DFT results

free-standing (100) slab of polar orthorhombic (Pca21) HfO₂ with 6 cation layers, polar axis c, with 2 HF taken up on each face per 25 Å² cell; r2SCAN+rVV10 (remark: not checked against measurements; sensitive to the arrangement of H); magnitude of the difference between its faces' vacuum levels 0.00 eV; change in ionisation energy from the bare film (from the bulk band edge, mean of both faces) -0.45 eV
M-phase (P21/c) ZrO₂ (010) film with 6 layers of metal ions and vacuum on both sides, with 1 H2O taken up on each face per 27 Å² cell; HSE06 on r2SCAN+rVV10 geometries (remark: not checked against measurements; sensitive to the arrangement of H); magnitude of the difference between its faces' vacuum levels 0.28 eV; change in ionisation energy from the bare film (from the bulk band edge, mean of both faces) -1.13 eV